First-principles data

Compound, Case, Theory, Remark, Result
AlH(CH3)2 adsorbed on Al-terminated Al3Ti(110), -, rev-vdW-DF2, "this method missed its lab check; some starts fell apart, so it may be short-lived", "adsorbate binding energy (negative = attractive) -1.48 eV; ΔE_f (vs. Al(s), CH4(g), H2(g)) 0.31 eV"
AlMe3 adsorbed on amorphous SiO2 with 4.1 Si-CH3 per nm², "undissociated, 0.69 molecules/nm²", rev-vdW-DF2//r2SCAN+rVV10, "not checked against measurements; one small patch, and a learned potential made the glass; counts from the monomer, though the vapour can be largely dimers; at best metastable, as a reacted form is lower in r2SCAN+rVV10", "electronic adsorption energy ΔE_ads, exothermic negative -0.70 eV"
HfBr4 adsorbed on Ru(0001) precovered with 1 ML H in fcc hollows, "undissociated, 0.99 molecules/nm²", r2SCAN+rVV10, not checked against measurements, "electronic adsorption energy ΔE_ads, exothermic negative -0.58 eV"
"Hf(OiPr)4 adsorbed on hydroxylated α-Al2O3(0001), with 15.3 bridging OH per nm²", "undissociated, 0.73 molecules/nm²", rev-vdW-DF2//r2SCAN+rVV10, "not checked against measurements; counts from the monomer, though the vapour can be largely dimers", "electronic adsorption energy ΔE_ads, exothermic negative -1.92 eV"
"Pt(CH2CHCH2)2 adsorbate on PtSi(011) with Si termination, indexed with axes b < a < c", -, RPBE//rev-vdW-DF2, the same calculation in rev-vdW-DF2 missed its lab check, "adsorbate binding energy (negative = attractive) -2.41 eV; ΔE_f (vs. Pt(s), CH4(g), H2(g)) 5.37 eV"
"H2S adsorbed on fluorinated anatase TiO2(101), with 5.2 terminal F and 5.2 bridging F per nm²", "undissociated, 0.86 molecules/nm²", RPBE-D3//r2SCAN+rVV10, "not checked against measurements; the gap nearly closes, so it's sensitive to the cell and method", "electronic adsorption energy ΔE_ads, exothermic negative -0.20 eV"
TiCl4 on clean 4H-SiC(11-20), "undissociated, 0.93 molecules/nm²", HSE06-D3//r2SCAN+rVV10, the same calculation in r2SCAN+rVV10 missed its lab check, "electronic adsorption energy ΔE_ads, exothermic negative -3.49 eV"
"atomic H adsorbed on fluorinated monoclinic ZrO2(001), with 7.5 bridging F per nm²", coverage 0.93 per nm², ωB97M-V//r2SCAN+rVV10, not checked against measurements, "electronic adsorption energy ΔE_ads, exothermic negative -0.87 eV; ΔE_ads relative to ½ H2(g) 1.49 eV"
BCl3 on Mo(110), -, optB88-vdW//rev-vdW-DF2, the same calculation in rev-vdW-DF2 missed its lab check, "adsorbate binding energy (negative = attractive) -2.10 eV; formation energy relative to HCl(g), BH3(g) and H2(g) -4.52 eV"
adsorbed AsH3 on bare W(110), "undissociated, 0.88 molecules/nm²", vdW-DF2, "the same calculation in r2SCAN+rVV10 missed its lab check; at best metastable, as a reacted form is lower in r2SCAN+rVV10", "electronic adsorption energy ΔE_ads, exothermic negative -0.65 eV"
CHCCHO adsorbed on Co(0001), -, RPBE//rev-vdW-DF2, the same calculation in rev-vdW-DF2 missed its lab check, "adsorbate binding energy (negative = attractive) -1.97 eV; formation energy relative to CH4(g), H2O(g) and H2(g) 5.11 eV"
adsorbed HBr on bare Cu(100), "undissociated, 0.99 molecules/nm²", r2SCAN+rVV10, "this method missed its lab check; at best metastable, as a reacted form is lower in r2SCAN+rVV10", "electronic adsorption energy ΔE_ads, exothermic negative -0.30 eV"
"amorphous HfO2 bearing 6.7 OH per nm², with adsorbed Cl2", "undissociated, 0.84 molecules/nm²", rev-vdW-DF2//r2SCAN+rVV10, "not checked against measurements; one small patch, and a learned potential made the glass", "electronic adsorption energy ΔE_ads, exothermic negative -0.62 eV"
Si2H6 adsorbed on the Si-terminated TaSi2(10-12) surface pre-covered by 6.5 I nm⁻², cell cross-section 1.53 nm^2, rev-vdW-DF2, this method missed its lab check on clean surfaces; the surface itself rearranges; an adsorbed state may be short-lived; the search may have missed a lower arrangement of the layer, adsorbate binding energy (negative = attractive) -0.35 eV
phenol adsorbed on bare Ir(111), "coverage 0.98 per nm², intact", r2SCAN+rVV10, this method missed its lab check, "electronic adsorption energy ΔE_ads, exothermic negative -2.49 eV"
CH3CH2CH3 adsorbate on Ni-terminated δ-Ni2Si(100) (lattice axes b < a < c), -, RPBE//rev-vdW-DF2, the same calculation in rev-vdW-DF2 missed its lab check, "adsorbate binding energy (negative = attractive) 0.16 eV; E_f (vs. CH4(g), H2(g)) 1.76 eV"
PH3 adsorbed on monolayer WSe2 (freestanding), "undissociated, 0.66 molecules/nm²", rev-vdW-DF2//r2SCAN+rVV10, not checked against measurements, "electronic adsorption energy ΔE_ads, exothermic negative -0.18 eV"
SiBr4 on the Mo/Si-terminated (110) surface of tetragonal MoSi2, -, r2SCAN+rVV10//rev-vdW-DF2, the same calculation in rev-vdW-DF2 missed its lab check, "adsorbate binding energy (negative = attractive) -2.35 eV; formation energy relative to HBr(g), SiH4(g) and H2(g) -5.48 eV"
Si2Cl6 adsorbed on Si-terminated Mo5Si3(110), -, rev-vdW-DF2, this method missed its lab check, "adsorbate binding energy (negative = attractive) -0.52 eV; formation energy relative to HCl(g), SiH4(g) and H2(g) -5.27 eV"
CH3I adsorbed on Si/Ti-terminated Ti5Si3(0001), -, rev-vdW-DF2, "this method missed its lab check; the program warned about an electronic state; some starts fell apart, so it may be short-lived", "adsorbate binding energy (negative = attractive) -1.24 eV; formation energy relative to CH4(g), HI(g) and H2(g) -0.58 eV"
octafluorocyclobutane adsorbed on β-Si3N4(0001) with 6.0 OH and 6.0 NH per nm², "undissociated, 0.67 molecules/nm²", HSE06-D3//r2SCAN+rVV10, "not checked against measurements; the surface is metastable, as it has a lower form", "electronic adsorption energy ΔE_ads, exothermic negative -0.34 eV"
SiF4 adsorbed on Cl-terminated Si(100)-(2×1) with one Cl per dimer atom, "undissociated, 0.85 molecules/nm²", HSE06-D3//r2SCAN+rVV10, not checked against measurements, "electronic adsorption energy ΔE_ads, exothermic negative -0.18 eV"
C2H6 adsorbed on Si-terminated ZrSi2(021) (axes c < a < b), -, RPBE//rev-vdW-DF2, the same calculation in rev-vdW-DF2 missed its lab check, "adsorbate binding energy (negative = attractive) 0.12 eV; E_f (vs. CH4(g), H2(g)) 0.94 eV"
"Zr(NEtMe)4 adsorbed on fluorinated β-Ga2O3(010), with 2.9 terminal F and 8.7 bridging F per nm²", "undissociated, 0.49 molecules/nm²", RPBE-D3//r2SCAN+rVV10, "not checked against measurements; the surface is metastable, as it has a lower form; a bond of the surface opens", "electronic adsorption energy ΔE_ads, exothermic negative -2.71 eV"
TiCl4 on GaN(10-10) with every surface Ga bonded to one F and every surface N bonded to one H, "undissociated, 1.01 molecules/nm²", rev-vdW-DF2//r2SCAN+rVV10, "not checked against measurements; at best metastable, as a reacted form is lower in r2SCAN+rVV10", "electronic adsorption energy ΔE_ads, exothermic negative -0.79 eV"
pyrrole adsorbed on bare RuAl(110), "undissociated, 1.00 molecules/nm²", vdW-DF2, the same calculation in r2SCAN+rVV10 missed its lab check, "electronic adsorption energy ΔE_ads, exothermic negative -0.29 eV"
"CH3Cl adsorbate on Al3Ta(110), Al-terminated", -, r2SCAN+rVV10//rev-vdW-DF2, the same calculation in rev-vdW-DF2 missed its lab check, "adsorbate binding energy (negative = attractive) -0.37 eV; formation energy relative to CH4(g), HCl(g) and H2(g) 0.58 eV"
"CoCp(CO)2 adsorbed on TiN(111), with a full layer of O in the places of the next N", "undissociated, 1.08 molecules/nm²", rev-vdW-DF2, not checked against measurements; an idealized termination, "electronic adsorption energy ΔE_ads, exothermic negative -0.53 eV"
SiCl2F2 adsorbed on Si-terminated NbSi2(10-12), -, rev-vdW-DF2, this method missed its lab check, "adsorbate binding energy (negative = attractive) -0.33 eV; E_f (vs. HF(g), SiH4(g), HCl(g), H2(g)) -4.46 eV"
adsorbed atomic Cl on Si-terminated CoSi2(111) precovered with 10.8 × 10¹⁴ O atoms/cm², cell cross-section 1.12 nm^2, optB88-vdW//rev-vdW-DF2, the same calculation in rev-vdW-DF2 missed its lab check on clean surfaces; the surface itself rearranges; the layer rearranges into a lower form than its reference; the layer has a lower arrangement that the search missed; may include a further rebuilding of the surface, adsorbate binding energy (negative = attractive) -3.86 eV; ΔE_ads relative to the clean surface (positive = weaker adsorption) -0.70 eV
cyclo-C(CHCH3)CHCHCHCH adsorption structure on Ni(111), -, r2SCAN+rVV10//rev-vdW-DF2, the same calculation in rev-vdW-DF2 missed its lab check, "adsorbate binding energy (negative = attractive) -3.00 eV; E_f (vs. CH4(g), H2(g)) 6.34 eV"